Calculated properties

AgO2 (space group P42/mnm) was studied in PBE, where its G-modulus equals 45 GPa and its E equals 122 GPa. CClN<sub>3</sub>Sr<sub>3</sub> (space group P3m1, No. 156) was studied in DD-RSH-CAM with spin-orbit coupling, where its calculated energy band gap equals 2.94 eV.